## LaNi2Zn5 in Immm
PBEsol results
elastic Debye temperature: 257.1 K

## V4Ni2P3 in Amm2, #38
r2SCAN results
elastic Debye temperature: 592.6 K

## SrCaRuH6 in F-43m, #216
r2SCAN results
elastic Debye temperature: 460.8 K

## K2LaBiSe4 in P2/m, #10
PBEsol results
elastic Debye temperature: 211.5 K

## HgIn2PbBr4 in C2/m, #12
r2SCAN results
elastic Debye temperature: 116.6 K

## Ag3BiO4 in P-43n, #218
MACE-MPA-0 (machine-learned potential) results
elastic Debye temperature: 169.9 K

## Ti4Si5Ge3 in Cm, #8
PBEsol results
elastic Debye temperature: 596.7 K

## Mg4SnTeSe4 in Cm, #8
PET-OMat-S (machine-learned potential) results
elastic Debye temperature: 157.8 K

## Al8N4P2SbAs in Pm, #6
MACE-MPA-0 (machine-learned potential) results
elastic Debye temperature: 445.0 K

## La2Cd3Ga2 in C2/m, #12
PBEsol results
elastic Debye temperature: 226.6 K

## In3GaP3Sb in Amm2
r2SCAN results
elastic Debye temperature: 292.5 K

## TaMo3 in Immm
PBEsol results
elastic Debye temperature: 407.2 K

## Sc8Te7Se5 in Pm, #6
PET-MAD-S 1.6 (machine-learned potential) results
elastic Debye temperature: 243.9 K

## Au3InSb2 in Cmcm, #63
PET-OMat-S (machine-learned potential) results
elastic Debye temperature: 128.7 K

## Y2Ag2Mg3 in C2/m, #12
PET-MAD-S 1.6 (machine-learned potential) results
elastic Debye temperature: 240.3 K

## AlInO3 in C2/m, #12
MACE-MPA-0 (machine-learned potential) results
elastic Debye temperature: 512.0 K